Computed values

1. gas-phase dissociative ionization e⁻ + SiCl3(hfac) → SiCl2(hfac) + Cl⁺ + 2 e⁻, hfac: hexafluoroacetylacetonato: ωB97M-V//ωB97X-D3(BJ) (remark: not checked against measurements) 0 K thermochemical threshold energy 15.46 eV
2. gas-phase dissociative electron attachment e⁻ + Si(OH)2(OEt)2 → Si(OH)2(OEt) + OEt⁻: CCSD(T)//ωB97X-D3(BJ) (remark: not checked against measurements) 0 K thermochemical threshold energy 3.75 eV
3. the gas-phase ion-pair formation e⁻ + Cr(C6H6)(CO)2 → Cr(CO)2⁻ + C6H6⁺ + e⁻: ωB97M-V//ωB97X-D3(BJ) (remark: not checked against measurements; a ground state's spin is unsure; spin-contaminated) 0 K thermochemical threshold energy 10.35 eV
4. the gas-phase ion-pair formation e⁻ + TiCl4(thf) → TiCl3(thf)⁺ + Cl⁻ + e⁻, thf: tetrahydrofuran: r2SCAN-D4//ωB97X-D3(BJ) (remark: not checked against measurements) 0 K thermochemical threshold energy 6.51 eV
5. process TaCl4(NH2)(g) + e⁻ → TaCl3(NH2)(g) + Cl⁺(g) + 2e⁻: CCSD(T)//ωB97X-D3(BJ) (remark: not checked against measurements) 0 K thermochemical threshold energy 16.83 eV
6. gas-phase dissociative ionization e⁻ + Ga(OH)(Me-amd)2 → Ga(Me-amd)2 + OH⁺ + 2 e⁻, Me-amd: N,N'-dimethylacetamidinato: PBE0-D3(BJ)//ωB97X-D3(BJ) (remark: not checked against measurements) 0 K thermochemical threshold energy 17.40 eV
7. gas-phase dissociative electron attachment e⁻ + YCp2(SiH3) → YCp2 + SiH3⁻: ωB97M-V//ωB97X-D3(BJ) (remark: not checked against measurements) 0 K thermochemical threshold energy 1.47 eV
8. gas-phase dissociative ionization e⁻ + Fe(C2Me2)(CO)4 → Fe(CO)4⁺ + MeC≡CMe + 2 e⁻, C2Me2: 2-butyne: B2GP-PLYP-D3(BJ)//ωB97X-D3(BJ) (remark: not checked against measurements; the double hybrid and the other functionals disagree; a ground state's spin is unsure) 0 K thermochemical threshold energy 10.02 eV